Simulation summary

formula  symmetry  case  functional  result
Rb2Bi2(SeO3)3F2  Cm  holes  r²SCAN + SOC  Seebeck coefficient at 600 K (doping 1e+18 per cm³) 716 μV/K; Seebeck coefficient at 600 K (doping 1e+19 per cm³) 518 μV/K; Seebeck coefficient at 600 K (doping 1e+20 per cm³) 320 μV/K; Seebeck coefficient at 600 K (doping 1e+21 per cm³) 119 μV/K
YZnInSe3  Cmcm  -  r²SCAN + SOC  undoped Seebeck coefficient (900 K) -21 μV/K
InZnON  #29  -  DFT (r2SCAN)  rms displacement along one axis at 298 K (Zn) 0.083 Å; rms displacement along one axis at 298 K (In) 0.077 Å; rms displacement along one axis at 298 K (O) 0.081 Å; rms displacement along one axis at 298 K (N) 0.081 Å
Cr3SnN  P-4m2  -  DFT (r2SCAN)  highest mode slope 6.9 cm-1/GPa; highest mode Gruneisen parameter 1.42; least Gruneisen parameter of modes from 50 cm-1 1.12; bulk modulus 115 GPa